First-principles data

[MACE-MPA-0 (machine-learned potential)] rutile IrO2(100) surface, film thickness 6.7 Å: surface energy = 1.70 J/m²
[WC] PtAu(100) surface (space group Cmmm), film thickness 6.9 Å (remark: doubtful: it includes the strain energy of another functional's geometry): surface energy = 2.03 J/m²
[HISS] MgYAlGe2(11-20) surface (space group P3m1), film thickness 6.4 Å (remark: doubtful: it includes the strain energy of another functional's geometry): surface energy = 1.20 J/m²
[MS-PBEl] YSc2N3(100) surface (space group P4/nmm), film thickness 4.9 Å (remark: doubtful: it includes the strain energy of another functional's geometry): surface energy = 2.71 J/m²
[r2SCAN] InGa3N2Sb2(11-20) surface (space group R3m), film thickness 5.7 Å: surface energy = 0.28 J/m²
[MACE-MPA-0+D3(BJ) (machine-learned potential)] RbErO2 (space group R-3m), (11-20) surface, 5.2 Å film: surface energy = 1.24 J/m²
[LDA] Mg2ZnN2(110) surface (space group I4/mmm), film thickness 6.6 Å: surface energy = 0.83 J/m²
[HSE06] MgZrRhIn(110) surface (space group F-43m), film thickness 4.6 Å (remark: doubtful: it includes the strain energy of another functional's geometry): surface energy = 1.40 J/m²